Task: estimate the r²SCAN+rVV10 result for a ferroelectric Pca2_1 Hf₀.₅Zr₀.₅O₂(001) film sandwiched between Mo(110) electrodes under short-circuit conditions (8-cation-plane ordered-alloy film, bcc Mo electrodes strained to the film's in-plane lattice, abrupt monodomain model, P referenced to cubic fluorite, top electrode's interfacial plane replaced by W) (remark: not checked against measurements; such voltages were far off in lab checks, mostly with the wrong sign).
Answer: built-in potential at zero displacement field (top minus bottom electron barrier) 0.17 V